According to DFT (r2SCAN), the (010) surface plane of orthorhombic CuIrO4 in Cmmm, no. 65 (slab: large) has an adsorption energy of OH calculated with the r²SCAN functional of 1.66 eV, an adsorption energy of OOH calculated with the r²SCAN functional of 4.58 eV and a r2SCAN adsorption energy difference (OH minus OOH) of -2.913 eV. At the DFT (r2SCAN) level, Ho3Ga5O12 in Ia-3d shows a compression modulus of 181 GPa. At the DFT (r2SCAN) level, CaNi4Zn in P-6m2 shows a formation enthalpy of -0.17 eV atom⁻¹. At the r2SCAN+rVV10 level, the (011) surface plane of monoclinic KAg2Te2 in P21/m, no. 11 (remark: perhaps lowered by a distortion) shows a surface energy per unit area of 0.41 J/m^2.